{"compound": "amorphous InGaZnO4 generated with a cooling rate of 3 K/ps", "system": "Ga atom (bonded to 4 O at 1.86 to 1.97 Å), defect-free, quenched sample 5", "method": "LAK on r2SCAN geometries", "remark": "such values missed their lab check; a learned potential made the glass; the sign means little, as η is near 1", "⁷¹Ga quadrupole coupling C_Q (eQV_zz/h) [MHz]": 27.5}